DFT results

compound & space group & case & functional & remark & formation energy of the highest transition state for Na migration, referenced to bulk Na [eV] \\
\hline
MoSi$_{2}$ (molybdenum disilicide) & No. 139 & interstitial Na ($\mathrm{Na_{i}}$) diffusion & DFT-r2SCAN & not checked against measurements; may not be converged with the cell's size & 9.47 \\